1. WMo$_{3}$O$_{12}$ in Pm, monoclinic, +2.4% [100] uniaxial strain: rev-vdW-DF2 cell parameter a 3.962 Å, unit-cell parameter b 3.708 Å, lattice constant c 14.01 Å, density ρ 5.356 g/cm3, mean nearest-neighbour (NN) spacing 1.776 Å, shortest W–X distance (X in the first shell) 1.712 Å
2. PbZrNAs in P3m1, trigonal, external pressure of 1 GPa: rev-vdW-DF2 cell parameter a 3.451 Å, lattice constant c 8.541 Å, density ρ 7.303 g/cm3, mean nearest-neighbour (NN) spacing 2.423 Å, shortest As–X distance (X in the first shell) 2.670 Å, maximum first-shell bond length around arsenic 2.670 Å